DFT results

Calculations on a (010) film of Co2Pt2NiAl (film thickness ~7 Å, plane indexed on the ordered lattice) with HSE06 yield a magnetic moment of 0.88 μB/atom.

With PBEsol, we obtain for neutral antisite Fe on the Ta sublattice in TaMoFe4 [F-43m] (24-site supercell, all Δμ = 0 relative to the elemental phases) a formation energy of 1.02 eV.

Calculations on TiPtO4 [I41md] with PBEsol yield a bulk modulus B of 244 GPa.

Calculations on a substitutional F impurity at the O site (site 3 of 6) in α-CuI2O6 (1 out of 24) with HLE16 yield a calculated maximum bandgap in the neighbourhood of the Fermi energy of 1.801 eV and a calculated E_gap (HOMO-LUMO) of 0.000 eV.